With r²SCAN+rVV10, we obtain for an inhibitor layer of ethanol (bound by EtOH + OH* → C2H5O* + H2O) on model native oxide of W: a-WO3, 4.1 OH nm⁻² (1.46 nm² surface unit cell, packing density 0.7 molecules/nm²) (remark: one patch of a glass that a learned potential made; this layer may not form) a mean O–W bond distance between adsorbate and surface of 1.89 Å, a mean Bader charge of the largest adsorbed fragment of a molecule of -0.46 e and an inhibitor-induced change in the dipole moment of the cell, relative to the uninhibited surface, positive if its positive end points away from the surface of 0.17 e Å.